Simulation summary

- α-quartz SiO2 (space group P3221), Ge on Si's site next to Sn on Si's site, charge -1, spin 1/2, about C1 symmetry, nucleus: O with 1 Si at 1.59 Å and 1 Sn at 1.97 Å, 1.97 Å from the atom with the most spin: DD-PBE0 on HSE06 geometries (remark: a lower, rearranged state exists) Fermi contact hyperfine coupling a$_{iso}$ of ¹⁷O -37.1 MHz, uniaxial hyperfine constant b of the oxygen-17 nucleus (A∥ = a + 2b) -5.47 MHz, ¹⁷O quadrupole coupling constant -4.69 MHz, net spin within the atom's Voronoi cell 0.033 electrons
- p(2×2) asymmetric-dimer reconstruction of clean Ge(100), Ta atom (in C8H24N4Ta; bonded to 4 N, and to Ge of the surface) of the adsorbed product of the step Ta(NMe2)5 → Ta(NMe2)4* + NMe2*, surface coverage 0.78 nm⁻²: HSE06 ΔSCF on r²SCAN+rVV10 geometries (remark: not checked against measurements; the product may have lower forms; less sure, as electrons probably drifted into a level that the hole pulls down; less sure for a transition metal in a compound) Ta 4f7/2 XPS shift relative to Ta bonded to 5 N in pentakis(dimethylamido)tantalum vapor 0.15 eV
- pristine Ir(111), W atom (in Cl3W; bonded to 3 Cl, and to 4 Ir of the surface) of the adsorbed product of the step WCl4* → WCl3* + Cl* (earlier: WCl5 dissociates at its bond to Cl), surface coverage 0.98 nm⁻²: RPBE ΔSCF on r²SCAN+rVV10 geometries (remark: not checked against measurements; the product may have lower forms; less sure for a transition metal in a compound) W 4f7/2 BE shift from W with 6 bonded F neighbors in WF$_{6}$ vapor (WF of the adsorbate-free surface added) -7.56 eV
- zinc blende Al0.67Sc0.33N with Mg on 2.08% of the cation sites and Si on 2.08% of the cation sites, stress-free, one quasi-random Al30Sc16SiMgN48 cell: LDA (remark: not checked against measurements) a lattice parameter 4.497 angstrom
- amorphous Ga-Zn oxide (Ga:Zn = 1:1), Ga atom (neighbours O at 1.87, 1.88 and 1.90 Å; H at 1.54 Å; nearest metal Zn at 3.08 Å; 1.54 Å from the defect) at an O vacancy holding two H (charge 0; as two H on metals; the missing O was bonded to 2 Ga and 1 Zn; nearest metals Ga at 1.8 Å, Ga at 2.1 Å, Zn at 2.1 Å, Ga at 3.5 Å and Zn at 3.7 Å): r²SCAN ΔSCF (remark: not checked against measurements; a learned potential made the glass) ΔBE(Ga 2p) relative to the Ga mean in the defect-free film 0.10 eV
- reaction SiH$_{2}$Cl$_{2}$* → SiHCl$_{2}$* + H* on Ni-terminated δ-Ni$_{2}$Si(100) (axes b < a < c) precovered with 5.7 CO per nm², cell cross-section 1.05 nm^2: RPBE//rev-vdW-DF2 (remark: not checked against measurements; the layer rearranges into a higher form than its reference, and a lower one may exist; an adsorbed state may be short-lived) reaction energy relative to isolated adsorbed species, without coadsorbate interactions 0.02 eV
- single C atom inserted into amorphous Al$_{60}$Ti$_{40}$, in one cell, at the most stable site, with nearby atoms Al 2.04, Ti 2.06, Ti 2.06, Al 2.08, Ti 2.19, Ti 2.23 Å away, without zero-point energy: PBEsol on rescaled r²SCAN geometries (remark: not checked against measurements; a learned potential made the glass) solution energy per atom at the lowest-energy site, referenced to diamond -1.23 eV
- transformation of H$_{3}$PO$_{4}$ plus Al(OH)$_{2}$(NH$_{2}$)(H$_{2}$O) into NH$_{3}$ plus P(O)(OH)$_{2}$(OAl(OH)$_{2}$(H$_{2}$O)) under aqueous conditions, pure water as a continuum only, non-dissociated solutes at 1 mol/L: PBE0-D3(BJ)/SMD//B3LYP-D4 (remark: checked against only a few measurements) Gibbs free energy of reaction at 25 °C -11.6 kJ mol⁻¹
- Pb$_{2}$ZrTiO$_{6}$ (space group R3m), Ag-on-Zr substitution ($\mathrm{Ag_{Zr}}$): DD-RSH-CAM nearest-neighbour distance d$_{NN}$ of Ag (neighbour: O), charge +4 2.02 angstrom, silver displacement from the lattice site in the +4 charge state 0.24 angstrom, nearest-neighbour distance d$_{NN}$ of Ag (neighbour: O), charge +3 1.96 angstrom, silver displacement from the lattice site in the +3 charge state 0.35 angstrom, nearest-neighbour distance d$_{NN}$ of Ag (neighbour: O), charge +2 1.95 angstrom, silver displacement from the lattice site in the +2 charge state 0.24 angstrom
- a-Ga-Zn-O (cation ratio Ga:Zn = 2:1), Ga atom (with a share of the trapped electrons; neighbours O at 1.85, 2.00 and 2.00 Å; nearest metal Ga at 2.47 Å; 1.76 Å from the defect) at an O vacancy with one H 3.5 Å away (charge -1; as H on metal; the missing O was bonded to 2 Ga and 1 Zn; the metals nearest to the vacant site are Ga at 1.3 Å, Ga at 1.8 Å, Zn at 2.1 Å, Ga at 3.2 Å and Ga at 3.5 Å): r2SCAN (remark: not checked against measurements; a learned potential made the glass; metals trap two of the electrons; without the cell's charged background, about 0.2 eV higher per unit of positive charge; with the core hole its sign may differ) initial-state gallium 1s core-electron binding energy minus its mean value in the film without defects -0.01 eV, defect-induced initial-state shift in the Ga 1s binding energy of the same atom -0.32 eV
- the aqueous cleavage of the Si-Ge bond of SiH2(OH)-Ge(SiH3)3 (a cluster model of SiGe) by F⁻, 3 further explicit waters, etchant at 1 mol/L, associative path: PBE0-D3(BJ)/SMD//B3LYP-D4 (remark: this method missed its lab check) Gibbs free energy of the reactant complex relative to the separated reactants at 25 °C 17.9 kJ mol⁻¹, Gibbs free energy change at 25 °C from the separated reactants to transition state 1 (Si-F bond-forming step) 39.2 kJ mol⁻¹, free energy of the third activated complex (H transfer) relative to the sum of the individual reactant free energies at 25 °C 20.2 kJ mol⁻¹, Gibbs free energy of the product complex relative to the separated reactants at 25 °C -20.6 kJ mol⁻¹
- SiHBr3 adsorbed on Si-terminated ZrSi2(021) (axes c < a < b): detailed balance with unit sticking on optB88-vdW//rev-vdW-DF2 (remark: the same calculation in rev-vdW-DF2 missed its lab check on binding energies) desorption rate constant at 200 °C, log10(k/s⁻¹) 10.9, desorption rate constant at 300 °C, log10(k/s⁻¹) 11.8, desorption rate constant at 400 °C, log10(k/s⁻¹) 12.4